Simulation summary

| Crystal | Case | Functional | Remark | Result |
|---|---|---|---|---|
| protonolysis reaction MoCl₃F₂(g) + HF(g) → MoCl₂F₃(g) + HCl(g) | - | r2SCAN-D4//ωB97X-D3(BJ) | the same calculation in ωB97M-V missed its lab check on activation energies; the saddle lies below the separated products | activation enthalpy at 298 K (from separated reactants, doublet path) -23.2 kJ/mol |
| baddeleyite (zirconia) | La(Zr)-V(O), charge -2, spin 1/2, on the O site with 3 Zr at a mean 2.09 Å, about C1 symmetry, nucleus: La with 7 O at 2.26 to 3.16 Å, part of the defect, 3.57 Å from the atom with the most spin | HSE06 | - | net spin on the atom (in its Voronoi cell) 0.017 electrons; net p spin on the atom (in its PAW sphere) 0.001 electrons; net d spin on the atom (in its PAW sphere) 0.001 electrons; net f spin on the atom (in its PAW sphere) 0.001 electrons |